Calculated properties

r2SCAN meta-GGA predicts that ordered Sn₀.₂₅Ge₀.₇₅ [#115] has a per-atom electron population of the occupied Ge(4p) states of 2.7 and a Ge 4p-band center vs. EF (occupied states) of -3.61 eV. r2SCAN meta-GGA gives BeZnSn₂As₄ (beryllium zinc tin arsenide) [#121] a per-atom electron population of the occupied Zn(3d) states of 10, an occupied Zn 3d band center relative to the valence band maximum of -6.93 eV, a per-atom electron population of the occupied Sn(5s) states of 1.3, an occupied Sn 5s band center relative to the valence band maximum of -7.91 eV, a per-atom electron population of the occupied Sn(5p) states of 2.2 and a per-atom electron population of the occupied As(4s) states of 1.6. r2SCAN meta-GGA gives Sr₃Pd₃Si (strontium palladium silicide) [#12] a per-atom electron population of the occupied Pd(4d) states of 9.6, a Pd 4d-band center vs. EF (occupied states) of -2.98 eV, a per-atom electron population of the occupied Si(3p) states of 3.3 and a Si 3p-band center vs. EF (occupied states) of -2.91 eV. r2SCAN+rVV10 predicts that C₈H₄Cl₂N₂ [#15] has a per-atom electron population of the occupied Cl(3p) states of 5.0 and an occupied Cl 3p band center relative to the valence band maximum of -3.18 eV. r2SCAN+rVV10 predicts that Rb₄Y₃PaSe₈ (rubidium yttrium protactinium selenide) [#166] has a per-atom electron population of the occupied Se(4p) states of 4.8 and a Se 4p-band center vs. EF (occupied states) of -3.96 eV. r2SCAN meta-GGA gives Zr3ZnAl3 [C2/m] a per-atom electron population of the occupied Zr(4d) states of 3.2, a Zr 4d-band center vs. EF (occupied states) of -1.49 eV, a per-atom electron population of the occupied Zn(3d) states of 9.9, a Zn 3d-band center vs. EF (occupied states) of -7.60 eV, a per-atom electron population of the occupied Al(3p) states of 2.4 and an Al 3p-band center vs. EF (occupied states) of -2.58 eV. r2SCAN+rVV10 gives Ba₃Au₂As₄ (barium gold arsenide) [#12] a per-atom electron population of the occupied Ba(5p) states of 6.0, a Ba 5p-band center vs. EF (occupied states) of -13.51 eV, a per-atom electron population of the occupied Au(5d) states of 9.7, an Au 5d-band center vs. EF (occupied states) of -4.72 eV, a per-atom electron population of the occupied As(4s) states of 1.8 and an As 4s-band center vs. EF (occupied states) of -10.58 eV. r2SCAN meta-GGA gives SrPtGeO₅ [#15] a per-atom electron population of the occupied O(2p) states of 5.0 and an occupied O 2p band center relative to the valence band maximum of -4.39 eV. r2SCAN meta-GGA gives the Sc-Ni-Pt-In compound Sc₅Ni₂PtIn₂ [#127] a per-atom electron population of the occupied In(5s) states of 1.2, an In 5s-band center vs. EF (occupied states) of -5.91 eV, a per-atom electron population of the occupied In(5p) states of 2.6 and an In 5p-band center vs. EF (occupied states) of -2.60 eV. r2SCAN+rVV10 predicts that RbKAgSb (rubidium potassium silver antimonide) [#11] has a per-atom electron population of the occupied Sb(5s) states of 1.7, an occupied Sb 5s band center relative to the valence band maximum of -8.11 eV, a per-atom electron population of the occupied Sb(5p) states of 4.5 and an occupied Sb 5p band center relative to the valence band maximum of -0.85 eV. r2SCAN meta-GGA predicts that ScHfGe (scandium hafnium germanide) [#129] has a per-atom electron population of the occupied Sc(3d) states of 1.7, a Sc 3d-band center vs. EF (occupied states) of -1.75 eV, a per-atom electron population of the occupied Hf(5d) states of 3.2, a Hf 5d-band center vs. EF (occupied states) of -1.76 eV, a per-atom electron population of the occupied Ge(4s) states of 1.4 and a Ge 4s-band center vs. EF (occupied states) of -8.78 eV. r2SCAN meta-GGA gives CaLaAgGe (calcium lanthanum silver germanide) [#216] a per-atom electron population of the occupied La(5d) states of 2.4, a La 5d-band center vs. EF (occupied states) of -2.47 eV, a per-atom electron population of the occupied La(4f) states of 0.2, a La 4f-band center vs. EF (occupied states) of -1.55 eV, a per-atom electron population of the occupied Ag(4d) states of 9.8 and an Ag 4d-band center vs. EF (occupied states) of -5.33 eV.